DFT results

[HISS] β-Si₃N₄ (#176), Sb_N, 3-fold Si-coordinated N site, mean distance 1.74 Å, total magnetic moment 0 μB for q = +4 and 1 μB for q = +3 (remark: it has rearranged away from the named sites; an unsure charge correction; such values missed their lab check): lattice relaxation energy in charge state +4, starting from the relaxed structure of charge state +3 = 0.95 eV, dimensionless Huang–Rhys coupling constant S for the defect relaxing in charge state +4 from its charge +3 geometry = 25, effective phonon frequency ħΩ for charge state +4 in the +4/+3 configuration coordinate diagram = 31 meV, lattice relaxation energy in charge state +3, starting from the relaxed structure of charge state +4 = 0.99 eV, dimensionless Huang–Rhys coupling constant S for the defect relaxing in charge state +3 from its charge +4 geometry = 25, effective phonon frequency ħΩ for charge state +3 in the +4/+3 configuration coordinate diagram = 33 meV
[DD-r2SCAN] zinc-blende SiGe, Mn_Si, alloy with ordered site occupancy, spin-only moment 4 μ_B at charge state -1, 5 μ_B at charge state -2 (remark: such values missed their lab check): lattice relaxation energy in charge state -1, starting from the relaxed structure of charge state -2 = 0.08 eV, dimensionless Huang–Rhys coupling constant S for the defect relaxing in charge state -1 from its charge -2 geometry = 5.6, effective phonon frequency ħΩ for charge state -1 in the -1/-2 configuration coordinate diagram = 14 meV, lattice relaxation energy in charge state -2, starting from the relaxed structure of charge state -1 = 0.08 eV, dimensionless Huang–Rhys coupling constant S for the defect relaxing in charge state -2 from its charge -1 geometry = 5.9, effective phonon frequency ħΩ for charge state -2 in the -1/-2 configuration coordinate diagram = 14 meV
[HISS] monoclinic HfO2 (P21/c), C on O's site next to interstitial H, on the O site with 3 Hf neighbours at a mean 2.08 Å, net spin 0 μB at charge +1 and 1 μB at charge 0 (remark: it has rearranged away from the named sites; a lower electronic state was found; one charge is never the lowest (negative U); from an extrapolated curve; such values missed their lab check): lattice relaxation energy in charge state 0, starting from the relaxed structure of charge state +1 = 3.80 eV
[DD-r2SCAN] alpha-quartz SiO₂ (#154), B_Si–Hᵢ pair, net magnetization 1 μB (q = -1), 0 μB (q = -2) (remark: one charge is never the lowest (negative U); it has rearranged away from the named sites; the pair isn't bound at some charges; such values missed their lab check): lattice relaxation energy in charge state -1, starting from the relaxed structure of charge state -2 = 2.93 eV, lattice relaxation energy in charge state -2, starting from the relaxed structure of charge state -1 = 2.91 eV
[HSE06] Si, vanadium interstitial, net magnetization 3 μB (q = +2), 4 μB (q = +1) (remark: this level is far from its measurements; such values missed their lab check): lattice relaxation energy in charge state +2, starting from the relaxed structure of charge state +1 = 0.02 eV, dimensionless Huang–Rhys coupling constant S for the defect relaxing in charge state +2 from its charge +1 geometry = 0.54, effective phonon frequency ħΩ for charge state +2 in the +2/+1 configuration coordinate diagram = 31 meV, lattice relaxation energy in charge state +1, starting from the relaxed structure of charge state +2 = 0.02 eV, dimensionless Huang–Rhys coupling constant S for the defect relaxing in charge state +1 from its charge +2 geometry = 0.54, effective phonon frequency ħΩ for charge state +1 in the +2/+1 configuration coordinate diagram = 31 meV
[r2SCAN] alpha-Al2O3 (R-3c), P on O's site, net spin 0 μB at charge +7 and 1 μB at charge +6 (remark: it has rearranged away from the named sites; one charge is never the lowest (negative U); the same atoms are lower as another defect; an unsure charge correction; such values missed their lab check): lattice relaxation energy in charge state +7, starting from the relaxed structure of charge state +6 = 1.82 eV, dimensionless Huang–Rhys coupling constant S for the defect relaxing in charge state +7 from its charge +6 geometry = 33, effective phonon frequency ħΩ for charge state +7 in the +7/+6 configuration coordinate diagram = 49 meV, lattice relaxation energy in charge state +6, starting from the relaxed structure of charge state +7 = 1.63 eV, dimensionless Huang–Rhys coupling constant S for the defect relaxing in charge state +6 from its charge +7 geometry = 31, effective phonon frequency ħΩ for charge state +6 in the +7/+6 configuration coordinate diagram = 45 meV
[DD-r2SCAN] InGaZnO₄ (indium gallium zinc oxide) (#10), S_O, cation-ordered model, O sublattice site surrounded by 2 Ga + 2 Zn at 2.03 Å on average, spin moment 1 μB at charge +1 and 0 μB at charge 0, higher-energy local minimum at charge 0 (remark: one charge is never the lowest (negative U); such values missed their lab check): lattice relaxation energy in charge state +1, starting from the relaxed structure of charge state 0 = 0.72 eV, dimensionless Huang–Rhys coupling constant S for the defect relaxing in charge state +1 from its charge 0 geometry = 22, effective phonon frequency ħΩ for charge state +1 in the +1/0 configuration coordinate diagram = 25 meV, lattice relaxation energy in charge state 0, starting from the relaxed structure of charge state +1 = 0.85 eV, dimensionless Huang–Rhys coupling constant S for the defect relaxing in charge state 0 from its charge +1 geometry = 26, effective phonon frequency ħΩ for charge state 0 in the +1/0 configuration coordinate diagram = 27 meV
[DD-r2SCAN] hexagonal La₂O₃, Mn_La, net magnetization 2 μB (q = +2), 3 μB (q = +1) (remark: one charge is never the lowest (negative U); such values missed their lab check): lattice relaxation energy in charge state +2, starting from the relaxed structure of charge state +1 = 1.43 eV, dimensionless Huang–Rhys coupling constant S for the defect relaxing in charge state +2 from its charge +1 geometry = 38, effective phonon frequency ħΩ for charge state +2 in the +2/+1 configuration coordinate diagram = 34 meV, lattice relaxation energy in charge state +1, starting from the relaxed structure of charge state +2 = 1.60 eV, dimensionless Huang–Rhys coupling constant S for the defect relaxing in charge state +1 from its charge +2 geometry = 44, effective phonon frequency ħΩ for charge state +1 in the +2/+1 configuration coordinate diagram = 33 meV
[DD-r2SCAN] C (Fd-3m), Hg on C's site, net spin 1 μB at charge -1 and 0 μB at charge -2 (remark: such values missed their lab check): lattice relaxation energy in charge state -1, starting from the relaxed structure of charge state -2 = 0.12 eV, dimensionless Huang–Rhys coupling constant S for the defect relaxing in charge state -1 from its charge -2 geometry = 3.3, effective phonon frequency ħΩ for charge state -1 in the -1/-2 configuration coordinate diagram = 37 meV, lattice relaxation energy in charge state -2, starting from the relaxed structure of charge state -1 = 0.12 eV, dimensionless Huang–Rhys coupling constant S for the defect relaxing in charge state -2 from its charge -1 geometry = 3.2, effective phonon frequency ħΩ for charge state -2 in the -1/-2 configuration coordinate diagram = 37 meV
[DD-r2SCAN] bixbyite In₂O₃, Ga_In, 6-fold O-coordinated In site, mean distance 2.18 Å, total magnetic moment 1 μB for q = +1 and 0 μB for q = 0 (remark: from an extrapolated curve; such values missed their lab check): lattice relaxation energy in charge state +1, starting from the relaxed structure of charge state 0 = 0.95 eV, dimensionless Huang–Rhys coupling constant S for the defect relaxing in charge state +1 from its charge 0 geometry = 30
[HISS] 4H-SiC, Ir_Si, at a hexagonal (h) Si lattice site, total spin moment 1 μB in the 0 charge state and 2 μB in the -1 charge state (remark: such values missed their lab check): lattice relaxation energy in charge state 0, starting from the relaxed structure of charge state -1 = 0.33 eV, dimensionless Huang–Rhys coupling constant S for the defect relaxing in charge state 0 from its charge -1 geometry = 4.7, effective phonon frequency ħΩ for charge state 0 in the 0/-1 configuration coordinate diagram = 60 meV, lattice relaxation energy in charge state -1, starting from the relaxed structure of charge state 0 = 0.33 eV, dimensionless Huang–Rhys coupling constant S for the defect relaxing in charge state -1 from its charge 0 geometry = 4.6, effective phonon frequency ħΩ for charge state -1 in the 0/-1 configuration coordinate diagram = 62 meV
[HISS] monoclinic ZrO₂ (#14), Ca_Zr, net magnetization 1 μB (q = -1), 0 μB (q = -2) (remark: one charge is never the lowest (negative U); from an extrapolated curve; such values missed their lab check): lattice relaxation energy in charge state -1, starting from the relaxed structure of charge state -2 = 1.45 eV, dimensionless Huang–Rhys coupling constant S for the defect relaxing in charge state -1 from its charge -2 geometry = 33
[r2SCAN] HfZrO₄ (hafnium zirconium oxide) (#7), V_O, O site, CN = 2 Hf + 2 Zr, ⟨d⟩ = 2.19 Å, M = 0 μB (q = 0) and 1 μB (q = -1), metastable geometry for q = 0 (remark: such values missed their lab check): lattice relaxation energy in charge state 0, starting from the relaxed structure of charge state -1 = 0.78 eV, dimensionless Huang–Rhys coupling constant S for the defect relaxing in charge state 0 from its charge -1 geometry = 19, effective phonon frequency ħΩ for charge state 0 in the 0/-1 configuration coordinate diagram = 31 meV, effective phonon frequency ħΩ for charge state -1 in the 0/-1 configuration coordinate diagram = 28 meV
[HISS] wurtzite AlN (P63mc), Ge on N's site, net spin 1 μB at charge +4 and 2 μB at charge +3 (remark: one charge is never the lowest (negative U); an unsure charge correction; such values missed their lab check): lattice relaxation energy in charge state +4, starting from the relaxed structure of charge state +3 = 1.08 eV, dimensionless Huang–Rhys coupling constant S for the defect relaxing in charge state +4 from its charge +3 geometry = 39, effective phonon frequency ħΩ for charge state +4 in the +4/+3 configuration coordinate diagram = 24 meV, lattice relaxation energy in charge state +3, starting from the relaxed structure of charge state +4 = 2.09 eV, dimensionless Huang–Rhys coupling constant S for the defect relaxing in charge state +3 from its charge +4 geometry = 76, effective phonon frequency ħΩ for charge state +3 in the +4/+3 configuration coordinate diagram = 26 meV
[HISS] wurtzite GaN (P63mc), interstitial Ti, net spin 0 μB at charge +4 and 1 μB at charge +3 (remark: an unsure charge correction; such values missed their lab check): lattice relaxation energy in charge state +4, starting from the relaxed structure of charge state +3 = 0.74 eV, dimensionless Huang–Rhys coupling constant S for the defect relaxing in charge state +4 from its charge +3 geometry = 16, effective phonon frequency ħΩ for charge state +4 in the +4/+3 configuration coordinate diagram = 41 meV, lattice relaxation energy in charge state +3, starting from the relaxed structure of charge state +4 = 0.83 eV, dimensionless Huang–Rhys coupling constant S for the defect relaxing in charge state +3 from its charge +4 geometry = 18, effective phonon frequency ħΩ for charge state +3 in the +4/+3 configuration coordinate diagram = 41 meV
[HISS] beta-Ga₂O₃ (#12), As_O, O site in a shell of 3 Ga, mean radius 1.91 Å, charge states +3 and +2 with net moments of 0 μB and 1 μB respectively, the +3 state being metastable (remark: it has rearranged away from the named sites; one charge is never the lowest (negative U); such values missed their lab check): lattice relaxation energy in charge state +3, starting from the relaxed structure of charge state +2 = 2.22 eV, dimensionless Huang–Rhys coupling constant S for the defect relaxing in charge state +3 from its charge +2 geometry = 44, effective phonon frequency ħΩ for charge state +3 in the +3/+2 configuration coordinate diagram = 48 meV, lattice relaxation energy in charge state +2, starting from the relaxed structure of charge state +3 = 2.06 eV, dimensionless Huang–Rhys coupling constant S for the defect relaxing in charge state +2 from its charge +3 geometry = 66, effective phonon frequency ħΩ for charge state +2 in the +3/+2 configuration coordinate diagram = 28 meV
[HSE06] GaAs (gallium arsenide), Pt_Ga, net magnetization 1 μB (q = 0), 0 μB (q = -1) (remark: the spin is unsure; a lower electronic state was found; such values missed their lab check): lattice relaxation energy in charge state 0, starting from the relaxed structure of charge state -1 = 0.19 eV, dimensionless Huang–Rhys coupling constant S for the defect relaxing in charge state 0 from its charge -1 geometry = 18, effective phonon frequency ħΩ for charge state 0 in the 0/-1 configuration coordinate diagram = 10 meV, lattice relaxation energy in charge state -1, starting from the relaxed structure of charge state 0 = 0.15 eV, dimensionless Huang–Rhys coupling constant S for the defect relaxing in charge state -1 from its charge 0 geometry = 16, effective phonon frequency ħΩ for charge state -1 in the 0/-1 configuration coordinate diagram = 9 meV